Simulation summary

With r2SCAN+rVV10, we obtain for Na3AlP2 [Ibam] a max. stress optical coefficient (SOC) of 18.72 per TPa, a highest AO figure of merit for longitudinal acoustic waves of 5.38 10⁻¹⁵ s³/kg and a highest value of the Brillouin figure n⁷p²/(ρv) of 158 10⁻⁹ m² s/kg.